Calculations on the La2O (110) surface (P4/mmm) (5.1 Å film) with r2SCAN yield a near-Fermi-level density of states (DOS, window half-width ≈ 0.2 eV) of 0.815 states/eV per atom.

With optB88-vdW, we obtain for NaMg2AlSeS3 (Cm) an atomic volume of 24.1 A^3/atom.

With HSE06, we obtain for Sc4CS3 (I4/mmm) an elastic constant C33 of 224.7 GPa, an elastic constant C44 of 67.11 GPa, a VRH Poisson's ratio of 0.205, a speed of sound (longitudinal, polycrystalline) of 7.851 km/s, a shear sound speed (polycrystalline) of 4.784 km/s and a Debye characteristic temperature from elastic data of 618.8 K.

With PBEsol, we obtain for a film with its surfaces parallel to the (100) planes of HfMn2P2 (about 8 Å thick (on the ordered crystal's own axes), with Cr for the outermost Mn) a near-Fermi-level density of states (DOS, window half-width ≈ 0.2 eV) of 0.808 states/eV per atom, a spin polarisation near the Fermi level of -24.26 % and a maximum local spin moment of 1.755 μ_B.